Ca1 Ge2 Ru1 Tc1 (#119) by r2SCAN -> largest atomic moment 0.90 μB, magnetisation 0.00 T, size of the spin polarisation at Fermi level 0.00 %, lead of parallel spins over the best other order -5 meV per magnetic atom
apatite-type Pb3Y2Si3O12 (10-11) by r2SCAN -> surface energy 0.69 J/m2